First-principles data

amorphous HfO2 with 6.7 F per nm², tricarbonyl(2,3-dimethylbutadiene)ruthenium adsorbed, 1.19 nm² cell by transition-state theory on HSE06-D3(BJ)//r2SCAN+rVV10 (remark: not checked against measurements; one patch of a glass that a learned potential made; the slab has a lower form) -> Arrhenius activation energy of molecular desorption at 250 °C 1.14 eV, log10 k_des (k_des in s⁻¹) for desorption of the intact molecule at 150 °C 5.3, log10 k_des (k_des in s⁻¹) for desorption of the intact molecule at 250 °C 7.9, log10 k_des (k_des in s⁻¹) for desorption of the intact molecule at 350 °C 9.7, log10 k_des (k_des in s⁻¹) for desorption of the intact molecule at 450 °C 10.9
TiN(100) (clean surface), reaction RuCpEt(CO)2 → Ru(C5H5)Et(CO)* + CO* (RuCpEt(CO)2 = dicarbonyl(cyclopentadienyl)(ethyl)ruthenium) at a full inhibitor layer of acetylacetone (enol) (bound by Hacac → C5H7O2* + ½ H2; 3.4 per nm²), less one molecule per cell,, 1.78 nm² surface unit cell by r2SCAN+rVV10 (remark: not checked against measurements; its electronic state is in doubt) -> reaction energy from the separated reactants to the adsorbed products 0.80 eV